Simulation summary

- monoclinic Ge2NiPd (space group No. 11), -3.6% strain applied along the [001] axis: HISS D(E) averaged from about 0.2 eV below to about 0.2 eV above EF 0.213 states/eV per atom
- Sc5Sb4S (space group Immm), -2.4% uniaxial strain along [010], other dimensions held: DFT-PBEsol D(E) averaged from about 0.2 eV below to about 0.2 eV above EF 0.273 states/eV per atom, energy difference ΔE with respect to the unstrained lattice 8.267 meV/atom, longitudinal stress in uniaxial tension (+) or compression (−) -4.907 GPa
- orthorhombic MnNi5RhTa (space group No. 47), -0.8% strain applied along the [010] axis: DFT-PBEsol D(E) averaged from about 0.2 eV below to about 0.2 eV above EF 0.771 states/eV per atom, degree of spin polarisation around EF 6.44 %, highest spin magnetic moment among all atomic sites 3.299 μ_B, energy difference ΔE with respect to the unstrained lattice 0.751 meV/atom, longitudinal stress in uniaxial tension (+) or compression (−) -2.391 GPa
- cubic CoCuP (space group No. 216): DFT-HSE06 (remark: doubtful: a missing or small moment may come from starting with too little spin, or none) D(E) averaged from about 0.2 eV below to about 0.2 eV above EF 0.528 states/eV per atom, mean Fermi speed 6.976 10⁵ m/s
- orthorhombic InPd4 (space group No. 74): TASK D(E) averaged from about 0.2 eV below to about 0.2 eV above EF 0.619 states/eV per atom
- monoclinic Co3Ge4Ni (space group No. 12): r²SCAN+rVV10 D(E) averaged from about 0.2 eV below to about 0.2 eV above EF 0.442 states/eV per atom
- HfZrIr2Co2In2 (space group P-4m2), -2.4% biaxial strain in the (001) plane: DFT (LDA) D(E) averaged from about 0.2 eV below to about 0.2 eV above EF 0.647 states/eV per atom, highest spin magnetic moment among all atomic sites 0.000 μ_B, degree of spin polarisation around EF 11.90 %
- tetragonal InNi6Sb (space group No. 123): SCAN+rVV10 D(E) averaged from about 0.2 eV below to about 0.2 eV above EF 0.705 states/eV per atom
- triclinic AsGePSnZn (space group No. 1), (001) plane strained biaxially by -2%: revTPSS D(E) averaged from about 0.2 eV below to about 0.2 eV above EF 0.058 states/eV per atom
- orthorhombic GeHf3O (space group No. 63), +1.2% strain applied along the [100] axis: mBEEF D(E) averaged from about 0.2 eV below to about 0.2 eV above EF 0.291 states/eV per atom
- orthorhombic Pb3Si3Sn2 (space group No. 38): LAK (remark: doubtful: the k-mesh, or the interpolation on it, may be too coarse) D(E) averaged from about 0.2 eV below to about 0.2 eV above EF 0.108 states/eV per atom
- rhombohedral Fe3NiS6 (space group No. 148): DFT-r2SCAN (remark: doubtful) D(E) averaged from about 0.2 eV below to about 0.2 eV above EF 0.416 states/eV per atom, degree of spin polarisation around EF -87.12 %, highest spin magnetic moment among all atomic sites 3.536 μ_B
- orthorhombic MoTa4Zr (space group No. 38), (010) plane strained biaxially by -1.5%: WC D(E) averaged from about 0.2 eV below to about 0.2 eV above EF 1.346 states/eV per atom
- hexagonal GeNi3SiTi (space group No. 187): DFT-r2SCAN D(E) averaged from about 0.2 eV below to about 0.2 eV above EF 0.663 states/eV per atom
- tetragonal Cu2HgO2Se2Sr2 (space group No. 139): GAM D(E) averaged from about 0.2 eV below to about 0.2 eV above EF 0.051 states/eV per atom
- hexagonal LuPt5 (space group No. 191): DFT-r2SCAN D(E) averaged from about 0.2 eV below to about 0.2 eV above EF 0.668 states/eV per atom
- orthorhombic MoTaV4 (space group No. 65): DFT-r2SCAN D(E) averaged from about 0.2 eV below to about 0.2 eV above EF 1.197 states/eV per atom, arithmetic mean of the Voigt and Reuss shear moduli 57.67 GPa, Young's modulus (Voigt–Reuss–Hill average) 158.2 GPa, Voigt-Reuss-Hill Poisson ratio ν_VRH 0.371, longitudinal wave speed cL in a polycrystal 5.548 km s⁻¹, vt (polycrystal) 2.509 km s⁻¹
- orthorhombic Ga2LuNi (space group No. 63): HLE17 (remark: doubtful: the average over energy may be far from the value at the Fermi level itself, and can even change the other way) D(E) averaged from about 0.2 eV below to about 0.2 eV above EF 0.360 states/eV per atom
- triclinic Ag3Al4Mg2Pd (space group No. 1), uniaxial strain ∥ [100]: +2.4%, transverse dimensions constant: DFT-PBEsol D(E) averaged from about 0.2 eV below to about 0.2 eV above EF 0.297 states/eV per atom, energy difference ΔE with respect to the unstrained lattice 4.085 meV/atom, longitudinal stress in uniaxial tension (+) or compression (−) 2.948 GPa
- cubic NbO (space group No. 221): DFT-PBEsol D(E) averaged from about 0.2 eV below to about 0.2 eV above EF 0.373 states/eV per atom
- monoclinic CdIn2Te2 (space group No. 11): OFR2 D(E) averaged from about 0.2 eV below to about 0.2 eV above EF 0.354 states/eV per atom
- tetragonal CCr2La2Si2 (space group No. 139), 4 GPa: DFT (LDA) D(E) averaged from about 0.2 eV below to about 0.2 eV above EF 0.911 states/eV per atom
- Y2Ni4AlSi3 (space group P-4m2), +1.6% biaxial strain in the (001) plane, other dimensions held: vdW-DF-C09 (remark: doubtful) D(E) averaged from about 0.2 eV below to about 0.2 eV above EF 0.544 states/eV per atom
- trigonal Ag4CuIn3 (space group No. 156), (11-20) plane strained biaxially by +0.8%: optB88-vdW D(E) averaged from about 0.2 eV below to about 0.2 eV above EF 0.286 states/eV per atom
- Ni2PtAl3 (space group P3m1), -0.5% biaxial strain in the (10-10) plane: DFT-r2SCAN D(E) averaged from about 0.2 eV below to about 0.2 eV above EF 0.459 states/eV per atom, energy difference ΔE with respect to the unstrained lattice 0.539 meV/atom, mean in-plane normal stress in the tension-positive convention -1.310 GPa
- RaMn2Bi2 (space group I4/mmm): DFT-HSE06 (remark: not the ground state) D(E) averaged from about 0.2 eV below to about 0.2 eV above EF 0.246 states/eV per atom, degree of spin polarisation around EF -26.16 %, highest spin magnetic moment among all atomic sites 4.408 μ_B
- HfCrN (space group P4/nmm): r²SCAN+rVV10 D(E) averaged from about 0.2 eV below to about 0.2 eV above EF 0.490 states/eV per atom
- cubic H6MnRb3 (space group No. 225): DFT-PBEsol D(E) averaged from about 0.2 eV below to about 0.2 eV above EF 0.683 states/eV per atom, degree of spin polarisation around EF -100 %, highest spin magnetic moment among all atomic sites 1.636 μ_B
- tetragonal ordered Ta0.1Nb0.9 (space group No. 123), (001) plane strained biaxially by +1%: LAK (remark: doubtful: the k-mesh, or the interpolation on it, may be too coarse) D(E) averaged from about 0.2 eV below to about 0.2 eV above EF 1.482 states/eV per atom
- ZrTiSe2Te2 (space group P-3m1): v2-sregTM D(E) averaged from about 0.2 eV below to about 0.2 eV above EF 0.476 states/eV per atom
- trigonal Ge2SeSnTe2 (space group No. 164), (11-20) plane strained biaxially by +1%: DFT-r2SCAN D(E) averaged from about 0.2 eV below to about 0.2 eV above EF 0.023 states/eV per atom, energy difference ΔE with respect to the unstrained lattice 1.697 meV/atom, mean in-plane normal stress in the tension-positive convention 1.081 GPa
- cubic Al2La6NO (space group No. 225), (110) plane strained biaxially by -3%: DFT-r2SCAN (remark: doubtful) D(E) averaged from about 0.2 eV below to about 0.2 eV above EF 0.403 states/eV per atom